Crystal  Symmetry  Case  Theory  Remark  Result
HfZr3N  Pm-3m  -  r2SCAN  -  mean atomic volume 18.8 Å³/atom
Co4Zn  I4/m  (110) surface, 11.8 Å film  LDA  -  density of states within about 0.2 eV of the Fermi energy 1.353 states/eV per atom; spin polarization ratio near the Fermi energy -70.46 %; largest atomic spin magnetic moment 1.772 μB
Ti3Sn6S6P2Se10  Cm  far pair  r²SCAN+D3(BJ)  doubtful: it includes the strain energy of another functional's geometry  pair interaction energy (negative = attractive) -0.556 eV
MgLaRu(10-10) surface  P-62m  12.5 Å film  HSE06  doubtful: it includes the strain energy of another functional's geometry  surface energy γ 0.76 J m-2